formula  functional  remark  result
antiperovskite K₃AuO(110)/cubic SrF₂(110) junction  r2SCAN+rVV10  -  work of separation 0.828 J/m²; shortest distance across 2.41 Å; interface dipole -2.04 eV
tetragonal TeO₂(110)/trigonal SnSe₂(0001) junction  r2SCAN+rVV10  -  work of separation 0.198 J/m²; shortest distance across 3.34 Å; interface dipole -0.0892 eV
I-4 ZnIn2Se4(100) on Fd-3m Ge(100)  r2SCAN+rVV10  -  work of separation 1.09 J/m²; shortest distance across 2.36 Å; interface dipole 0.852 eV
monolayer MoS₂ stacked on monolayer WSi₂N₄  r2SCAN+rVV10 with HSE06 band edges  this method failed a lab check: barrier for holes  hole barrier from the lower sheet into the upper 0.526 eV